Formula & Case & Method & Remark & Result \\
\hline
CH$_{2}$C(CH$_{2}$)CH$_{2}$O(ads) on Ru(10$\bar{1}$5) & - & optB88-vdW//rev-vdW-DF2 & the same calculation in rev-vdW-DF2 missed its lab check & formation energy (against CH4(g), H2O(g) and H2(g)) 2.30 eV \\
Cl_O in low-density a-InGaZnO$_{4}$ (4.75 g/cm³) & at an O site originally bonded to Ga at 1.88 Å, In at 2.10 Å, In at 2.22 Å, Zn at 2.48 Å, Fermi level at the conduction band minimum, against ½Cl2 and ½O2 & HISS & a learned potential made the glass; not checked against measurements; one site in one model; may include the glass's own relaxation; includes a lasting rearrangement of the glass & formation energy (charge -1) 1.91 eV \\
CH$_{3}$N* on tetragonal MoSi$_{2}$(110) (Mo/Si termination) & - & optB88-vdW//rev-vdW-DF2 & the same calculation in rev-vdW-DF2 missed its lab check & formation energy (against CH4(g), NH3(g) and H2(g)) -0.18 eV \\
atomic B adsorbed on Al/Ir-terminated IrAl(110) & - & r2SCAN+rVV10//rev-vdW-DF2 & the same calculation in rev-vdW-DF2 missed its lab check & formation energy (against BH3(g) and H2(g)) -1.13 eV \\
CH$_{3}$NCH(ads) on Al$_{3}$Ti(110) with Al termination & - & RPBE//rev-vdW-DF2 & the same calculation in rev-vdW-DF2 missed its lab check & formation energy (against CH4(g), NH3(g) and H2(g)) 3.20 eV \\
Si-terminated HfSi(210) (lattice constants b < c < a) with adsorbed Hf(CH$_{3}$)$_{2}$ & - & RPBE//rev-vdW-DF2 & the same calculation in rev-vdW-DF2 missed its lab check & formation energy (against Hf(s), CH4(g) and H2(g)) 1.22 eV \\
CH3CH2CH2 adsorbed on Si-terminated TaSi2(10-12) & - & optB88-vdW//rev-vdW-DF2 & the same calculation in rev-vdW-DF2 missed its lab check & formation energy (against CH4(g) and H2(g)) 1.17 eV \\
C2(ads) on Cu(111) & - & optB88-vdW//rev-vdW-DF2 & the same calculation in rev-vdW-DF2 missed its lab check & formation energy (against CH4(g) and H2(g)) 4.63 eV \\
SiF$_{2}$I on the Ru/Si-terminated CsCl-type RuSi(110) surface & - & r2SCAN+rVV10//rev-vdW-DF2 & the same calculation in rev-vdW-DF2 missed its lab check & formation energy (against HF(g), SiH4(g), HI(g) and H2(g)) -5.19 eV \\
SiHCH$_{3}$/CoSi$_{2}$(110) with mixed Co/Si termination & - & rev-vdW-DF2 & this method missed its lab check & formation energy (against CH4(g), SiH4(g) and H2(g)) -0.63 eV \\
Mo(CH3C(CH2)(CH3)N)((CH3)3CN)(N(CH3)2)2 adsorbed on Mo(111) & - & rev-vdW-DF2 & this method missed its lab check & formation energy (against Mo(s), CH4(g), NH3(g) and H2(g)) 6.04 eV \\
cyclo[CH(SiH)CHCHCHCH](ads) on NbSi$_{2}$(10$\bar{1}$2), Si-terminated & - & rev-vdW-DF2 & this method missed its lab check & formation energy (against SiH4(g), CH4(g) and H2(g)) 4.42 eV \\